compound & symmetry & theory & K$_{0}$ [GPa] & experimental value \\
\hline
Zr$_{7}$N$_{8}$ & P$\bar{1}$, #2 & DFT (r2SCAN) & 234 & - \\
Pd$_{7}$Se$_{4}$ & P2$_{1}$2$_{1}$2, #18 & r²SCAN+rVV10 & 128 & - \\
CuGaTeS & Cc, #9 & DFT (r2SCAN) & 67 & - \\
TlIn$_{3}$ & P4/mmm, #123 & DFT (r2SCAN) & 37 & - \\
HfSeS & P3m1, #156 & r²SCAN+rVV10 & 37 & - \\
SnO & Pca2$_{1}$, #29 & r²SCAN+rVV10 & 20 & SnO (P4/nmm): bulk modulus = 35 GPa \\
Hg2TeO5 & Pna21 & DFT (r2SCAN) & 87 & - \\
Gd$_{3}$AlO & P4/mbm, #127 & DFT (r2SCAN) & 79 & - \\